DFT results

WC gives lead metasilicate (Amm2) a conduction-band effective mass of 0.22 m_e.